DFT results

- TiCl4 adsorbed on bare rutile SnO2(110), coverage 0.78 per nm², intact: HSE06-D3//r²SCAN+rVV10 (remark: not checked against measurements; partly dissociated, with a bond stretched by over 18%; depends on the slab's thickness; at best metastable, as a reacted form is lower in r2SCAN+rVV10) E_ads (negative for stable adsorption) -2.27 eV
- O2 on α-cristobalite SiO2 (101) with 4.9 F per square nanometre, molecularly adsorbed at 0.61 per nm²: HSE06-D3//r²SCAN+rVV10 (remark: not checked against measurements) E_ads (negative for stable adsorption) -0.09 eV
- atomic H adsorbed on Si0.5Ge0.5(100)-(2×1), with one H on each dimer atom, coverage 0.82 per nm²: r²SCAN+rVV10 (remark: not checked against measurements; one random arrangement of the alloy; a bond of the surface opens) E_ads (negative for stable adsorption) -1.48 eV, adsorption energy relative to ½ H2 0.85 eV
- AlMe3 adsorbed on bare C54-TiSi2(001), coverage 0.64 per nm², intact: r²SCAN+rVV10 (remark: not checked against measurements; the thin slab distorts; counts from the monomer, though the vapour can be largely dimers; the surface is metastable, as it has a lower form; a bond of the surface opens) E_ads (negative for stable adsorption) -1.95 eV
- atomic O adsorbed on bare Ru(0001), coverage 0.99 per nm²: RPA@PBEsol//r²SCAN+rVV10 E_ads (negative for stable adsorption) -5.26 eV
- SiMe3(NMe2) adsorbed on Si(100)-(2×1), with one NH2 and one H on each dimer, and every NH2 on the same side of the row, molecularly adsorbed at 0.85 per nm²: r²SCAN+rVV10 (remark: not checked against measurements) E_ads (negative for stable adsorption) -0.55 eV
- BCl3 adsorbed on fluorinated monoclinic HfO2(-111), with 18.3 F per nm², coverage 0.76 per nm², intact: rev-vdW-DF2//r²SCAN+rVV10 (remark: not checked against measurements; the surface is metastable, as it has a lower form) E_ads (negative for stable adsorption) -0.32 eV
- CH3F on W(110): optB88-vdW//rev-vdW-DF2 (remark: the same calculation in rev-vdW-DF2 missed its lab check) adsorption energy (negative values indicate binding) -0.38 eV, formation energy referenced to gas-phase CH4, HF and H2 0.69 eV